Computed values

Q: What does r2SCAN shifted to the HSE06 gap give for RbLiO in Pnma?
A: The onset of direct absorption at 1 per μm is 3.94 eV, the computed onset above band gap is 0.09 eV, the onset of direct absorption at 10 per μm is 5.08 eV, the direct absorption at 589 nm is 0.00 per μm and the efficiency of an ideal solar cell 0.5 μm thick by direct absorption is 0.1 %.